We ran scalar-relativistic ωB97M-V on the nitrogen–iron neutral-atom pair in isolation (lowest-lying state found, unrestricted orbitals) (remark: unlike r2SCAN's) and found that its net number of unpaired electrons at 0.35 Å is 1, its net number of unpaired electrons at 0.4 Å is 1 and its net number of unpaired electrons at 0.5 Å is 1.

We ran scalar-relativistic r²SCAN on the chlorine–silver neutral-atom pair in isolation (lowest-lying state found, unrestricted orbitals) and found that its net number of unpaired electrons at 2 Å is 0.00.

We ran scalar-relativistic r²SCAN on the rhodium–barium neutral-atom pair in isolation (lowest-lying state found, unrestricted orbitals) and found that its net number of unpaired electrons at 0.35 Å is 1, its net number of unpaired electrons at 0.4 Å is 1, its net number of unpaired electrons at 0.45 Å is 1, its net number of unpaired electrons at 0.5 Å is 1, its net number of unpaired electrons at 0.6 Å is 3 and its net number of unpaired electrons at 0.7 Å is 3.

We ran scalar-relativistic r²SCAN on the titanium–mercury neutral-atom pair in isolation (lowest-lying state found, unrestricted orbitals) and found that its net number of unpaired electrons at 0.7 Å is 4, its net number of unpaired electrons at 0.8 Å is 4, its net number of unpaired electrons at 0.9 Å is 4, its net number of unpaired electrons at 1 Å is 4, its net number of unpaired electrons at 1.1 Å is 4 and its net number of unpaired electrons at 1.2 Å is 4.

We ran scalar-relativistic r²SCAN on the oxygen–silver neutral-atom pair in isolation (lowest-lying state found, unrestricted orbitals) and found that its net number of unpaired electrons at 1.8 Å is 1.

We ran scalar-relativistic Hartree-Fock on the cobalt–silver neutral-atom pair in isolation (lowest-lying state found, unrestricted orbitals) (remark: unlike r2SCAN's) and found that its net number of unpaired electrons at 0.5 Å is 2, its net number of unpaired electrons at 0.6 Å is 2, its net number of unpaired electrons at 0.7 Å is 2, its net number of unpaired electrons at 0.8 Å is 2, its net number of unpaired electrons at 0.9 Å is 2 and its net number of unpaired electrons at 1 Å is 4.

We ran scalar-relativistic r²SCAN on the magnesium–cadmium neutral-atom pair in isolation (lowest-lying state found, unrestricted orbitals) and found that its net number of unpaired electrons at 0.2 Å is 0.00, its net number of unpaired electrons at 0.25 Å is 0.00, its net number of unpaired electrons at 0.3 Å is 0.00, its net number of unpaired electrons at 0.35 Å is 0.00, its net number of unpaired electrons at 0.4 Å is 2 and its net number of unpaired electrons at 0.45 Å is 2.

When an isolated pair of neutral Cl and Ba atoms (lowest electronic state found, spin-unrestricted) is calculated with scalar-relativistic CCSD(T) (remark: unlike r2SCAN's), the net number of unpaired electrons at 1.3 Å is 1.

When the oxygen–krypton neutral-atom pair in isolation (lowest-lying state found, unrestricted orbitals) is calculated with scalar-relativistic CCSD(T) (remark: unlike r2SCAN's), the net number of unpaired electrons at 0.25 Å is 2.

We ran scalar-relativistic ωB97M-V on an isolated pair of neutral Si and Ta atoms (lowest electronic state found, spin-unrestricted) (remark: unlike r2SCAN's) and found that its net number of unpaired electrons at 1 Å is 1, its net number of unpaired electrons at 1.4 Å is 1, its net number of unpaired electrons at 1.5 Å is 1, its net number of unpaired electrons at 1.6 Å is 1, its net number of unpaired electrons at 1.8 Å is 1 and its net number of unpaired electrons at 2.2 Å is 1.

When the gallium–yttrium neutral-atom pair in isolation (lowest-lying state found, unrestricted orbitals) is calculated with scalar-relativistic r²SCAN, the net number of unpaired electrons at 0.3 Å is 2, the net number of unpaired electrons at 0.35 Å is 2, the net number of unpaired electrons at 0.4 Å is 2, the net number of unpaired electrons at 0.45 Å is 2, the net number of unpaired electrons at 0.5 Å is 2 and the net number of unpaired electrons at 0.6 Å is 4.

We ran scalar-relativistic CCSD(T) on the palladium–xenon neutral-atom pair in isolation (lowest-lying state found, unrestricted orbitals) (remark: unlike r2SCAN's) and found that its net number of unpaired electrons at 0.7 Å is 2.

We ran scalar-relativistic ωB97M-V on the iodine–gold neutral-atom pair in isolation (lowest-lying state found, unrestricted orbitals) (remark: unlike r2SCAN's) and found that its net number of unpaired electrons at 0.6 Å is 2, its net number of unpaired electrons at 0.7 Å is 2 and its net number of unpaired electrons at 0.9 Å is 2.

When the zirconium–bismuth neutral-atom pair in isolation (lowest-lying state found, unrestricted orbitals) is calculated with scalar-relativistic r²SCAN, the net number of unpaired electrons at 0.8 Å is 1, the net number of unpaired electrons at 0.9 Å is 1, the net number of unpaired electrons at 1 Å is 1, the net number of unpaired electrons at 1.1 Å is 1, the net number of unpaired electrons at 1.3 Å is 3 and the net number of unpaired electrons at 1.4 Å is 3.

We ran scalar-relativistic CCSD(T) on an isolated pair of neutral Se and W atoms (lowest electronic state found, spin-unrestricted) (remark: less sure, as one determinant describes the pair poorly; unlike r2SCAN's) and found that its net number of unpaired electrons at 2 Å is 2 and its net number of unpaired electrons at 2.2 Å is 2.

We ran scalar-relativistic Hartree-Fock on the rubidium–silver neutral-atom pair in isolation (lowest-lying state found, unrestricted orbitals) (remark: unlike r2SCAN's) and found that its net number of unpaired electrons at 0.5 Å is 4.

When an isolated pair of neutral Ar and La atoms (lowest electronic state found, spin-unrestricted) is calculated with scalar-relativistic r²SCAN, the net number of unpaired electrons at 0.8 Å is 1, the net number of unpaired electrons at 0.9 Å is 1, the net number of unpaired electrons at 1 Å is 3, the net number of unpaired electrons at 1.1 Å is 5, the net number of unpaired electrons at 1.2 Å is 5 and the net number of unpaired electrons at 1.3 Å is 3.

We ran scalar-relativistic r²SCAN on the nickel–tellurium neutral-atom pair in isolation (lowest-lying state found, unrestricted orbitals) and found that its net number of unpaired electrons at 0.8 Å is 0.00, its net number of unpaired electrons at 0.9 Å is 0.00, its net number of unpaired electrons at 1 Å is 0.00, its net number of unpaired electrons at 1.1 Å is 0.00, its net number of unpaired electrons at 1.2 Å is 2 and its net number of unpaired electrons at 1.3 Å is 2.

When the silicon–technetium neutral-atom pair in isolation (lowest-lying state found, unrestricted orbitals) is calculated with scalar-relativistic r²SCAN (remark: spin-contaminated, so the true ground state's may differ), the net number of unpaired electrons at 2 Å is 3.

When the bromine–niobium neutral-atom pair in isolation (lowest-lying state found, unrestricted orbitals) is calculated with scalar-relativistic r²SCAN (remark: spin-contaminated, so the true ground state's may differ), the net number of unpaired electrons at 0.3 Å is 0.00, the net number of unpaired electrons at 1.3 Å is 0.00, the net number of unpaired electrons at 1.4 Å is 0.00, the net number of unpaired electrons at 1.5 Å is 0.00 and the net number of unpaired electrons at 1.6 Å is 0.00.

When the antimony–mercury neutral-atom pair in isolation (lowest-lying state found, unrestricted orbitals) is calculated with scalar-relativistic r²SCAN, the net number of unpaired electrons at 1.5 Å is 1, the net number of unpaired electrons at 1.6 Å is 1, the net number of unpaired electrons at 1.8 Å is 1, the net number of unpaired electrons at 2 Å is 1, the net number of unpaired electrons at 2.2 Å is 1 and the net number of unpaired electrons at 2.4 Å is 3.

We ran scalar-relativistic ωB97M-V on the bromine–indium neutral-atom pair in isolation (lowest-lying state found, unrestricted orbitals) (remark: unlike r2SCAN's) and found that its net number of unpaired electrons at 0.6 Å is 0.00.

When the germanium–tin neutral-atom pair in isolation (lowest-lying state found, unrestricted orbitals) is calculated with scalar-relativistic MP2 (remark: unlike r2SCAN's), the net number of unpaired electrons at 2 Å is 0.00.

We ran scalar-relativistic r²SCAN on the cadmium–gold neutral-atom pair in isolation (lowest-lying state found, unrestricted orbitals) and found that its net number of unpaired electrons at 1 Å is 3, its net number of unpaired electrons at 1.1 Å is 3, its net number of unpaired electrons at 1.2 Å is 1, its net number of unpaired electrons at 1.3 Å is 1, its net number of unpaired electrons at 1.4 Å is 1 and its net number of unpaired electrons at 1.5 Å is 1.

When the gold–thallium neutral-atom pair in isolation (lowest-lying state found, unrestricted orbitals) is calculated with scalar-relativistic LDA (remark: unlike r2SCAN's), the net number of unpaired electrons at 0.5 Å is 2.

We ran scalar-relativistic r²SCAN on the nickel–copper neutral-atom pair in isolation (lowest-lying state found, unrestricted orbitals) (remark: spin-contaminated, so the true ground state's may differ) and found that its net number of unpaired electrons at 1 Å is 1.

We ran scalar-relativistic r²SCAN on the zirconium–molybdenum neutral-atom pair in isolation (lowest-lying state found, unrestricted orbitals) and found that its net number of unpaired electrons at 1 Å is 0.00, its net number of unpaired electrons at 1.1 Å is 0.00, its net number of unpaired electrons at 1.2 Å is 0.00, its net number of unpaired electrons at 1.3 Å is 0.00, its net number of unpaired electrons at 1.4 Å is 0.00 and its net number of unpaired electrons at 1.5 Å is 0.00.

We ran scalar-relativistic r²SCAN on an isolated pair of neutral Te and Hf atoms (lowest electronic state found, spin-unrestricted) and found that its net number of unpaired electrons at 1.1 Å is 2, its net number of unpaired electrons at 1.2 Å is 2, its net number of unpaired electrons at 1.3 Å is 2 and its net number of unpaired electrons at 1.6 Å is 2.

When the zinc–silver neutral-atom pair in isolation (lowest-lying state found, unrestricted orbitals) is calculated with scalar-relativistic LDA (remark: unlike r2SCAN's), the net number of unpaired electrons at 0.5 Å is 1, the net number of unpaired electrons at 0.9 Å is 1 and the net number of unpaired electrons at 1 Å is 1.

When the copper–hafnium neutral-atom pair in isolation (lowest-lying state found, unrestricted orbitals) is calculated with scalar-relativistic r²SCAN, the net number of unpaired electrons at 1.4 Å is 3, the net number of unpaired electrons at 1.5 Å is 3, the net number of unpaired electrons at 1.6 Å is 3 and the net number of unpaired electrons at 1.8 Å is 3.

We ran scalar-relativistic r²SCAN on the scandium–barium neutral-atom pair in isolation (lowest-lying state found, unrestricted orbitals) and found that its net number of unpaired electrons at 0.25 Å is 1, its net number of unpaired electrons at 0.3 Å is 1, its net number of unpaired electrons at 0.35 Å is 3, its net number of unpaired electrons at 0.45 Å is 3, its net number of unpaired electrons at 0.5 Å is 3 and its net number of unpaired electrons at 0.6 Å is 3.

We ran scalar-relativistic CCSD(T) on the phosphorus–bismuth neutral-atom pair in isolation (lowest-lying state found, unrestricted orbitals) (remark: unlike r2SCAN's) and found that its net number of unpaired electrons at 0.6 Å is 0.00.